Calculated properties

HSE06 (relaxed in HSE06) predicts that interstitial O2 in a-InGaZnO4 (cooling rate 3 K/ps) (at the edge of a void, where it stays an S = 1 O2 molecule at net charge 0, neither O attached to a metal atom) (remark: a learned potential made the glass; not checked against measurements, and a related check on crystals missed; one site in one model) has a transition level (0/2-) below E_c of 0.62 eV, an acceptor level (0/1-) below E_c of 0.47 eV and a double acceptor level (1-/2-) below E_c of 0.78 eV.
HISS predicts that amorphous indium gallium oxide (In:Ga = 1:2 in atomic ratio) with interstitial oxygen (at a site where it rests at charge 0 as a peroxide ion, with O bonded to Ga at 2.01 Å, Ga at 2.10 Å, In at 2.45 Å, and O bonded to Ga at 1.94 Å, In at 2.33 Å) (remark: a learned potential made the glass; not checked against measurements, and a related check on crystals missed; one site in one model) has a transition level (0/2-) below E_c of 1.59 eV and a transition level (0/2-) above E_v of 2.36 eV.